Calculated properties

## Be [P63/mmc]
HSE06+D3 results
remark: the same as without the splitting, since it has no polar mode
highest vibrational frequency at Γ including longitudinal-transverse optical splitting: 770 cm^-1